Calculations on Ni$_{4}$InGe$_{3}$ [#229] (in the unit cell of Ni$_{4}$AlGe$_{3}$) with mBEEF yield a net spin moment of 0.0 μB per atom.